Computed values

According to DFT (r2SCAN), NbTa2Zr (P4/mmm) has a resistivity times mean free path along worst axis of 8.77 ×10⁻¹⁶ Ω m².

According to DFT (r2SCAN), LaAg3Ga (Cmcm) has a resistivity times mean free path along worst axis of 18.7 ×10⁻¹⁶ Ω m².

At the DFT (r2SCAN) level, Ir2La2Si2C (C2/m) shows a resistivity times mean free path along worst axis of 34.0 ×10⁻¹⁶ Ω m².

At the r²SCAN+rVV10 level, TaKSe3 (P6_3mc) shows a resistivity times mean free path along worst axis of 263 ×10⁻¹⁶ Ω m².

According to DFT (r2SCAN), Sr2Pt6SiB (R-3m) has a resistivity times mean free path along worst axis of 37.0 ×10⁻¹⁶ Ω m².

According to r²SCAN+rVV10, Ba3Au4As4 (C2/m) has a resistivity times mean free path along worst axis of 97.8 ×10⁻¹⁶ Ω m².

At the r²SCAN+rVV10 level, PtLa2Te (R-3m) shows a resistivity times mean free path along worst axis of 66.9 ×10⁻¹⁶ Ω m².

According to DFT (r2SCAN), ZrHfO (P2_1/c) has a resistivity times mean free path along worst axis of 37.8 ×10⁻¹⁶ Ω m².

According to r²SCAN+rVV10, Bi3Te (Pmmn) has a resistivity times mean free path along worst axis of 8.96 ×10⁻¹⁶ Ω m².

At the DFT (r2SCAN) level, Np3Rh4P4 (Immm) shows a resistivity times mean free path along worst axis of 63.5 ×10⁻¹⁶ Ω m² and a spin polarisation of current of -21 %.

According to DFT (r2SCAN), CuPtLa (P6_3/mmc) has a resistivity times mean free path along worst axis of 17.9 ×10⁻¹⁶ Ω m².

At the DFT (r2SCAN) level, Pd4IrY5 (P4/mmm) shows a resistivity times mean free path along worst axis of 13.9 ×10⁻¹⁶ Ω m².